Computed values

At the GGA-PBEsol level, Al2BaPd2 in P4/nmm (wavelength: 633, thickness: 10) shows a CIE 1976 a,b chroma of 19, a total solar absorptance of a smooth, flat surface of 31 %, a light transmittance τv of a layer of thickness 10 nm under daylight illumination of 39 %, a hyperbolic bandwidth of 0.00 eV and a reflectance difference between polarizations at 633 nm of 13 points.
According to GGA-PBEsol, L12 AlCu3 (wavelength: 800, thickness: 10) has a CIE 1976 a,b chroma of 9, a total solar absorptance of a smooth, flat surface of 23 %, a light transmittance τv of a layer of thickness 10 nm under daylight illumination of 40 %, a hyperbolic bandwidth of 0.00 eV and a reflectance difference between polarizations at 800 nm of 0 points.
At the GGA-PBEsol level, Al3Pd4Zn in Im-3m (wavelength: 633, thickness: 10) shows a CIE 1976 a,b chroma of 40, a total solar absorptance of a smooth, flat surface of 26 %, a light transmittance τv of a layer of thickness 10 nm under daylight illumination of 67 %, a hyperbolic bandwidth of 0.00 eV and a reflectance difference between polarizations at 633 nm of 0 points.
At the r²SCAN level, CsTaTe3 in P6_3/mmc (wavelength: 633, thickness: 10) shows a CIE 1976 a,b chroma of 13, a total solar absorptance of a smooth, flat surface of 66 %, a light transmittance τv of a layer of thickness 10 nm under daylight illumination of 61 %, a hyperbolic bandwidth of 0.00 eV and a reflectance difference between polarizations at 633 nm of 36 points.
At the GGA-PBEsol level, WBeB in P63/mmc (wavelength: 633, thickness: 10) shows a CIE 1976 a,b chroma of 13, a total solar absorptance of a smooth, flat surface of 40 %, a light transmittance τv of a layer of thickness 10 nm under daylight illumination of 21 %, a hyperbolic bandwidth of 0.00 eV and a reflectance difference between polarizations at 633 nm of 4 points.
According to GGA-PBE, Pb2Pd in Fm-3m (wavelength: 633, thickness: 10) has a CIE 1976 a,b chroma of 23, a total solar absorptance of a smooth, flat surface of 22 %, a daylight transmission through a film of thickness 10 nm of 45 % and a hyperbolic bandwidth of 0.00 eV.
At the r²SCAN level, AlMg2Si3 in P4/mmm (wavelength: 310, thickness: 10) shows a CIE 1976 a,b chroma of 7, a total solar absorptance of a smooth, flat surface of 19 %, a daylight transmission through a film of thickness 10 nm of 24 % and a hyperbolic bandwidth of 0.26 eV.
According to r²SCAN, AuNbZr2 in P4_2/mmc (wavelength: 633, thickness: 10) has a CIE 1976 a,b chroma of 3, a total solar absorptance of a smooth, flat surface of 32 %, a light transmittance τv of a layer of thickness 10 nm under daylight illumination of 16 %, a hyperbolic bandwidth of 0.00 eV, a reflectance difference between polarizations at 633 nm of 2 points and a mean absorption cross section per unit volume of a small sphere in water at wavelengths from 400 to 700 nm of 12.6 μm² per μm³.